Simulation summary

compound & symmetry & case & method & calculated band gap E$_g$ [eV] & measured \\
\hline
La2Pt3MnSi4 & P-4m2 & - & N12 & 0.00 & - \\
RhZrMg$_2$ & P4mm & (1 1 0)-oriented surface, film thickness 9.2 Å & r2SCAN+rVV10 & 0.00 & - \\
Hf$_3$S$_2$SeTe$_3$ & R3 & two-dimensional crystal, 4 layers thick & HSEsol & 0.31 & - \\
GaSc$_4$N$_5$ & Immm & - & HSE06 & 1.46 & - \\
In$_3$Se$_4$ & C2/m & (1 1 0)-oriented surface, film thickness 11.4 Å & HSE06 & 0.00 & In3Se4 (phase not stated): optical gap 0.55 eV (approximate, self-doped n-type) \\
SnPdSe$_3$ & P2$_1$/m & two-dimensional crystal, layer count 1 & LDA & 0.00 & - \\
InCu$_2$Zr & Fm$\bar{3}$m & - & HSE06 & 0.00 & - \\
In$_2$Ca$_2$S$_5$ & P$\bar{3}$m1 & two-dimensional crystal, layer count 1 & HSE06+D3 & 1.92 & - \\
Rh$_5$ScMg$_4$ & P4/mmm & (1 1 0)-oriented surface, film thickness 6.6 Å & HSE06 & 0.00 & - \\
IrGe & Pnma & (1 1 0)-oriented surface, film thickness 7.5 Å & HSE03 & 0.00 & bulk IrGe (B13, MnP type, Pnma): band gap 0 eV (a metal, no gap) \\
Al$_2$O$_3$ & P2$_1$/c & (0 0 1)-oriented surface, film thickness 7.5 Å & HSE06 & 4.29 & bulk Al2O3 (α, R-3c): band gap 8.7 eV (single crystal) \\
Ga$_2$InP$_3$ & C2/m & (1 0 0)-oriented surface, film thickness 17.9 Å & r2SCAN & 0.73 & - \\